First-principles data

PET-OMat-S (machine-learned potential) run on L12 NbRu₃ [Pm3̄m], -1.2% uniaxial strain parallel to [110] finished: energy relative to the unstrained cell = 2.159 meV/atom, uniaxial stress, positive in tension = -3.958 GPa